DFT results

With PET-OMat-S (machine-learned potential), we obtain for Ag₂P₂TeS₅ in Cm, No. 8 (remark: doubtful: the cell and its end members may not have kept one structure) an energy of mixing from AgPS3 and AgPTe3 in the C2/m structure of 10.35 meV/atom.